Calculated properties

Compound, System, Theory, Remark, Work of adhesion (between the Nb and the upper Ru) [J/m²]
hcp Ru(0001) / 4 atomic planes of bcc Nb(110) / hcp Ru(0001) junction, "films in order from the bottom, supercell of 11/9/11 surface cells, strained ≤ 0.2% to match, close-packed rows of each film at 5° then 5° to those of the film below", DFT-PBEsol, the same calculation in r2SCAN missed its lab check; an idealized interface, 5.08